Relaxed structures from a DFT study of the aqueous cleavage of the Si-Si bond of SiF3-SiH2CH3 (a cluster model of carbon-doped silicon) by HF; 3 further explicit waters

They can include metastable forms and fragments. Learned potentials proposed many of the starting structures.

The reactants' complex (1 C, 4 F, 12 H, 3 O and 2 Si atoms, singlet), relaxed in B3LYP-D4 in a continuum of water:
22
pbc="F F F"
C 2.373 0.098 -1.772
Si 0.56 -0.29 -1.53
Si -0.568 1.627 -0.827
F -1.6 2.191 -1.934
F -1.427 1.623 0.531
F 0.425 2.89 -0.648
F -2.475 -0.499 -1.12
O -2.605 -1.555 1.057
O 1.187 0.821 1.442
O -0.351 -1.226 2.442
H 2.5 0.91 -2.506
H 2.898 -0.794 -2.152
H 2.849 0.405 -0.829
H -0.058 -0.686 -2.82
H 0.34 -1.361 -0.532
H -2.525 -0.956 -0.215
H -1.757 -1.428 1.576
H -2.724 -2.514 0.976
H 2.136 0.63 1.381
H 1.133 1.614 1.999
H 0.214 -0.487 2.108
H -0.525 -1.013 3.371

The products' complex (1 C, 4 F, 12 H, 3 O and 2 Si atoms, singlet), relaxed in B3LYP-D4 in a continuum of water:
22
pbc="F F F"
C 0.591 1.103 -1.643
Si -1.124 0.774 -2.31
Si -0.812 -2.047 0.845
F 0.778 -1.878 1.418
F -0.99 -3.367 1.785
F -2.39 -2.221 0.282
F -0.233 -2.275 -0.662
O 2.553 0.178 1.345
O 0.449 1.403 1.912
O -1.152 -0.51 1.425
H 1.307 1.237 -2.47
H 0.598 2.018 -1.029
H 0.935 0.265 -1.019
H -1.152 -0.453 -3.149
H -1.584 1.909 -3.156
H 2.873 0.386 0.452
H 0.265 2.13 1.29
H 2.102 -0.691 1.264
H -0.235 0.649 1.722
H 1.388 0.988 1.659
H -2.056 -0.201 1.252
H -2.11 0.603 -1.213

An intermediate (1 C, 4 F, 12 H, 3 O and 2 Si atoms, singlet), relaxed in B3LYP-D4 in a continuum of water:
22
pbc="F F F"
C -0.867 4.057 0.58
Si 0.051 2.718 -0.354
Si -0.405 0.539 0.377
F 0.485 -0.275 1.509
F -1.538 -0.458 -0.3
F -1.515 1.011 1.57
F 0.742 -0.042 -0.849
O -1.328 -3.154 -1.168
O 1.154 -2.584 -1.054
O 1.718 -2.834 1.42
H -0.611 5.056 0.19
H -1.956 3.917 0.486
H -0.611 4.027 1.65
H -0.278 2.781 -1.807
H 1.523 2.931 -0.248
H 1.083 -1.585 -1.089
H -1.666 -2.264 -0.952
H -1.67 -3.354 -2.055
H 0.178 -2.907 -1.149
H 1.438 -2.777 -0.08
H 1.407 -1.951 1.696
H 2.667 -2.851 1.628

The products' complex (1 C, 4 F, 12 H, 3 O and 2 Si atoms, singlet), relaxed in B3LYP-D4 in a continuum of water:
22
pbc="F F F"
C 0.573 1.084 -1.873
Si -1.259 0.801 -2.114
Si 0.131 -2.202 0.57
F 1.763 -2.176 0.217
F 0.327 -3.516 1.509
F -1.486 -2.121 0.972
F -0.236 -2.447 -0.995
O 2.45 0.716 1.232
O -1.53 0.88 2.059
O 0.307 -0.62 1.202
H 0.749 1.81 -1.063
H 1.088 0.146 -1.616
H 1.023 1.481 -2.797
H -1.513 -0.221 -3.165
H -1.931 2.06 -2.536
H 2.533 1.21 0.4
H -2.193 1.013 1.361
H 2.42 1.395 1.927
H -2.021 0.501 2.806
H -0.483 -0.047 1.56
H -1.914 0.343 -0.862
H 1.2 -0.089 1.206
